First-principles data

crystal; system; method; zero-point correction to the activation barrier (from the start of the path) [eV]; zero-point correction to the transition-state energy (relative to the separated reactants) [eV]; zero-point correction to the reaction energy (from the separated reactants to the separated products) [eV]
α-cristobalite SiO2(101) with 4.9 single silanols per nm²; "reaction O-Hf(NEt2)3* + H → O-Hf(NEt2)2* + HNEt2 (ligand's removal by a hydrogen atom; following O-H* + Hf(NEt2)4 → O-Hf(NEt2)3* + HNEt2; the grafted Hf is bonded to one O and one OH of the surface), 1.63 nm² cell"; r2SCAN+rVV10; 0.04; 0.04; 0.31
β-Si3N4(0001) functionalized with 6.0 NH2 and 6.0 NH per square nanometer; "reaction N-Si(SiCl3)Cl2* + NH2 → N-Si(SiCl3)Cl(NH2)* + Cl (ligand's substitution by a radical; following N-H* + Si2Cl6 → N-Si(SiCl3)Cl2* + HCl; the grafted Si is bonded to one NH of the surface; SiCl3 = trichlorosilyl), lateral cell size 1.50 nm²"; r2SCAN+rVV10; 0.04; 0.11; 0.15